Nb2S3Te, sheet
functional: GAM
remark: doubtful
work function Φ: 5.7 eV

NbMoS4, two-dimensional structure
functional: HSEsol
remark: doubtful: this k-mesh is coarse for a metal
work function Φ: 6.4 eV

TiSn3Se8, two-dimensional structure
functional: DFT-PBEsol
work function Φ: 5.7 eV

Nb2S2SeTe, two-dimensional structure
functional: TASK
remark: doubtful
work function Φ: 5.7 eV